DFT results

r2SCAN+rVV10 run on CHF3 adsorbed on hydroxylated bixbyite In2O3(111), with 3.4 bridging OH per nm², coverage 0.56 per nm², intact finished: nearest nonbonded approach of adsorbate H to surface O = 2.27 Å, largest change in d(C–F) from the free to the adsorbed molecule = 0.017 Å, largest change in d(C–H) from the free to the adsorbed molecule = -0.003 Å